Computed values

formula  symmetry  system  theory  remark  surface energy per unit area [J/m^2]
Cl5Tl3Zn(102) surface  I4/mcm, no. 140  -  r2SCAN+rVV10  -  0.3
CuSe4Tl2V(011) surface  Fddd, no. 70  -  r2SCAN+rVV10  -  0.2
BeIn2O4(211) surface  Pnma, no. 62  -  r2SCAN  -  1.5
Ba38Bi16LaMoO16(101) surface  I4/mmm, no. 139  -  r2SCAN+rVV10  -  0.6
LaNi2Si2(105) surface  I4/mmm, no. 139  without spin polarization  r2SCAN  -  1.4
ZrPtGa2  Cmcm  (041) surface  r2SCAN  -  1.5
Fe3PdZr2(10-14) surface  R-3m, no. 166  -  r2SCAN  -  2.3
AlNi5Si(113) surface  P4/mmm, no. 123  -  r2SCAN  -  2.2
NiPrSn3(110) surface  Cmmm, no. 65  without spin polarization  r2SCAN  -  0.9
Cd2Te4Ti(112) surface  I-4, no. 82  -  r2SCAN+rVV10  -  0.4
AgAlHfSe4(111) surface  P4_122, no. 91  -  r2SCAN  -  0.4
Nb3Ni6Al2  Im-3m  (110) surface, no spin  r2SCAN  -  2.4
BaMgSb(112) surface  P4/nmm, no. 129  -  r2SCAN  -  0.3
Hf2SnN MAX phase  P63/mmc  (10-11) surface  r2SCAN  -  1.3
YRu2  P63/mmc  (0001) surface  r2SCAN  -  1.9
Al2CS  I-42d  (112) surface  r2SCAN  -  1.6
As4GaIn4Sb(110) surface  I-4, no. 82  -  r2SCAN  -  0.7
InSi23  Pm-3n  (221) surface  r2SCAN  -  1.1
Zr2Ru5Ga2  Cmcm  (010) surface  r2SCAN  -  2.0
Sc(SH)S  I41md  (001) surface  r2SCAN  -  0.5
Ba2I6V(011) surface  P2_1/c, no. 14  -  r2SCAN+U+rVV10  -  0.3
MnIn23As7TeSe24  Cm  (021) surface  r2SCAN+rVV10  perhaps lowered by a distortion  0.6
NiAs-type platinum monobismuthide(21-30) surface  -  -  r2SCAN+rVV10  -  0.9
Cd3SSeTe(10-10) surface  P3m1, no. 156  -  r2SCAN+rVV10  -  0.6